First-principles data

* Sr₄Ga₂HfWO₁₂ (space group P4/m, tetragonal), (120) facet: r2SCAN surface energy 1.37 J/m²
* Ag₂GaBO₄ (space group I4̄, tetragonal): TASK calculated band-gap energy 1.62 eV
* Ta15C13 (space group Immm): r2SCAN E_form -0.67 eV/atom
* Cs2Rb2PdTe2Cl2 (space group Cmcm): r2SCAN+rVV10 G-modulus 11 GPa, elastic modulus (E) 28 GPa
* Co₅Ge₂Sb (space group I4/mcm, tetragonal): r2SCAN net magnetization 0.00 μB/atom
* V₅B₁₂ (space group R3̄m, rhombohedral), (112̄6) facet: r2SCAN E_vac − E_F 4.72 eV
* BiGeSe₂I (space group C2/m, monoclinic): HSE06 calculated direct band gap 1.43 eV
* Hf₃Pt₃In₂Sb (space group Imm2, orthorhombic), neutral v_In defect: r2SCAN vacancy-induced Δμ_tot 0.00 μ_B
* SmRu2Si2 (space group I4/mmm): r2SCAN cell volume per atom 16.9 A^3/atom
* K₂Ge₂SiO₇ (space group P2₁, monoclinic): r2SCAN+rVV10 E_form -2.25 eV/atom
* LiCuO₂ (space group C2/c, monoclinic): r2SCAN+U calculated band-gap energy 0.83 eV
* BaMg₁₆Zn₁₅Te₃₂ (space group P4̄2m, tetragonal): HSEsol theoretical density 4.64 g/cm³, formation energy ΔE_cp relative to the most competing phases 42 meV atom⁻¹